Computed values

Crystal & Space group & System & Method & Remark & Result \\
\hline
α-quartz SiO$_{2}$ & P3$_{2}$21, #154 & pair made of a C atom occupying a Si lattice site and a Si-site vacancy (C$_{Si}$–V$_{Si}$) & HSE06 & the host may rearrange around C_Si–v_Si(-1); C_Si–v_Si(-2) has rearranged away from the named sites; the host may rearrange around C_Si–v_Si(-2); C_Si–v_Si(-2) may not be converged; C_Si–v_Si can rearrange into a lower defect & trap level E$_{t}$ − E$_{v}$ (-1/-2) 4.02 eV; trap depth E$_{c}$ − E$_{t}$ (-1/-2) 3.76 eV \\
MgZnO2 & R-3m & interstitial O & HSE06 & - & trap level E$_{t}$ − E$_{v}$ (+1/0) 0.25 eV; trap depth E$_{c}$ − E$_{t}$ (+1/0) 4.22 eV; trap level E$_{t}$ − E$_{v}$ (0/-2) 3.86 eV; trap depth E$_{c}$ − E$_{t}$ (0/-2) 0.60 eV \\
orthorhombic ordered Cd$_{0.25}$Zn$_{0.75}$O & Pmn2$_{1}$, #31 & N atom occupying an O lattice site (N$_{O}$), at (0, 0.16, 0.58), Wyckoff 2a & r2SCAN with HSE06 band edges & - & trap level E$_{t}$ − E$_{v}$ (0/-1) 1.45 eV; trap depth E$_{c}$ − E$_{t}$ (0/-1) 0.54 eV \\
Hg2ZnSe3 & Cc & Hg vacancy, site 4a at 0 0.08 0 & r2SCAN+rVV10 with HSE06 band edges & further charges may be stable & trap level E$_{t}$ − E$_{v}$ (+2/0) 0.02 eV; trap depth E$_{c}$ − E$_{t}$ (+2/0) 0.56 eV; trap level E$_{t}$ − E$_{v}$ (0/-2) 0.27 eV; trap depth E$_{c}$ − E$_{t}$ (0/-2) 0.31 eV \\
monoclinic HfO$_{2}$ & P2$_{1}$/c, #14 & Si atom occupying a Hf lattice site (Si$_{Hf}$) & HSE06 & - & trap level E$_{t}$ − E$_{v}$ (+1/0) 0.70 eV; trap depth E$_{c}$ − E$_{t}$ (+1/0) 4.99 eV; trap level E$_{t}$ − E$_{v}$ (0/-1) 4.70 eV; trap depth E$_{c}$ − E$_{t}$ (0/-1) 0.98 eV \\
rock-salt PbSe & Fm-3m & Li on Pb's site & HSE06 & - & trap level E$_{t}$ − E$_{v}$ (0/-1) 0.00 eV; trap depth E$_{c}$ − E$_{t}$ (0/-1) 0.72 eV \\
Li3BO3 & P21/c & Co on Li's site, site 4e at 0.01 0.23 0.48 & DD-RSH-CAM & - & trap level E$_{t}$ − E$_{v}$ (+2/+1) 0.81 eV; trap depth E$_{c}$ − E$_{t}$ (+2/+1) 9.20 eV; trap level E$_{t}$ − E$_{v}$ (+1/0) 7.24 eV; trap depth E$_{c}$ − E$_{t}$ (+1/0) 2.77 eV; trap level E$_{t}$ − E$_{v}$ (0/-1) 8.67 eV; trap depth E$_{c}$ − E$_{t}$ (0/-1) 1.34 eV \\
orthorhombic MgSeO$_{4}$ & Cmcm, #63 & Mg self-interstitial (Mg$_{i}$) & HSE06 & further charges may be stable & trap level E$_{t}$ − E$_{v}$ (+2/+1) 3.39 eV; trap depth E$_{c}$ − E$_{t}$ (+2/+1) 1.95 eV; trap level E$_{t}$ − E$_{v}$ (+1/0) 3.43 eV; trap depth E$_{c}$ − E$_{t}$ (+1/0) 1.91 eV \\